Within DFT-LDA, α-tungsten disilicide(001) surface (15.6 Å film) is found to have a DOS near EF (about ±0.2 eV) of 0.378 states/eV per atom.
Within DFT (PBE), CoAuIn4(11-20) surface [R-3m] (9.1 Å film) is found to have a DOS near EF (about ±0.2 eV) of 0.696 states/eV per atom.